Task: estimate the DFT-r2SCAN result for a (0 1 0)-oriented Al2GaPdRh2Hf3 surface in Amm2 (film 6.2 angstroms in thickness).
Answer: density of states within about 0.2 eV of the Fermi level 0.992 states/eV per atom

Task: estimate the DFT-HSE06 result for a film with its surfaces parallel to the (010) planes of Al4RhIr (thickness ≈ 7 Å, indices referred to the ordered cell, Ni substituted for the outermost Al).
Answer: density of states within about 0.2 eV of the Fermi level 0.315 states/eV per atom, spin polarisation near the Fermi level 3.58 % and largest spin moment on one atom 0.990 μB

Task: estimate the OFR2 result for Y3CBi in P4/mbm.
Answer: density of states within about 0.2 eV of the Fermi level 0.657 states/eV per atom

Task: estimate the DFT-HSE06 result for a (1 0 0)-oriented Sn5AgSb4 surface in I4/mmm (film 9.0 angstroms in thickness).
Answer: density of states within about 0.2 eV of the Fermi level 0.459 states/eV per atom

Task: estimate the DFT-HSE06 result for the (010) surface of PdIn2 in Fddd (4.9 Å film).
Answer: density of states within about 0.2 eV of the Fermi level 0.467 states/eV per atom

Q: What does DFT-HSE06 give for a (1 0 0)-oriented FeYGe surface in I4/mmm (film 8.0 angstroms in thickness)?
A: The density of states within about 0.2 eV of the Fermi level is 0.366 states/eV per atom, the spin polarisation near the Fermi level is 2.88 % and the largest spin moment on one atom is 2.844 μB.

Q: What does DFT-PBEsol give for a film with its surfaces parallel to the (110) planes of YMg5Ba4 (thickness ≈ 12 Å, indices referred to the ordered cell, Ca substituted for the outermost Ba)?
A: The density of states within about 0.2 eV of the Fermi level is 1.079 states/eV per atom.

Task: estimate the r2SCAN+SOC result for a (0 1 0)-oriented SnZnSc surface in Pnma (film 6.4 angstroms in thickness).
Answer: density of states within about 0.2 eV of the Fermi level 0.611 states/eV per atom

Task: estimate the DFT-PBEsol result for the (100) surface of SrMgAu5 in I-4m2 (3.6 Å film) (remark: doubtful).
Answer: density of states within about 0.2 eV of the Fermi level 0.392 states/eV per atom

Task: estimate the r2SCAN+rVV10 result for a (0 0 1)-oriented Cu3NiPt2 surface in I41/amd (film 16.5 angstroms in thickness).
Answer: density of states within about 0.2 eV of the Fermi level 0.952 states/eV per atom

Task: estimate the DFT-HSE06 result for a (0 1 0)-oriented CoZr2Si surface in Pmc21 (film 5.3 angstroms in thickness).
Answer: density of states within about 0.2 eV of the Fermi level 0.646 states/eV per atom

Task: estimate the DFT-HSE06 result for a (100) film of Rh6CoPt2 (about 11 Å thick (on the ordered crystal's own axes)).
Answer: density of states within about 0.2 eV of the Fermi level 0.591 states/eV per atom, spin polarisation near the Fermi level -15.16 % and largest spin moment on one atom 2.509 μB